First-principles data

The (010) surface of marcasite-type CuSe$_{2}$ (9.2 Å film) was studied in DFT (PBEsol), where its avg. NN distance r$_{NN}$ equals 2.412 Å, its slab thickness d between the centres of the outermost atoms equals 7.705 Å and its minimum distance between any two atoms equals 2.387 Å.